{"compound": "amorphous InGaZnO4", "system": "Zn atom (bonded to 5 O; to 4 O without the defect; 2.22 Å from the defect) at interstitial H (charge +1; as a hydroxyl; nearest metals Zn at 2.2 Å, Zn at 2.4 Å, In at 2.5 Å, Ga at 2.7 Å and Ga at 2.8 Å)", "method": "HSE06 on r2SCAN geometries", "remark": "such values missed their lab check; a learned potential made the glass", "⁶⁷Zn quadrupolar coupling constant C_Q [MHz]": -12.2}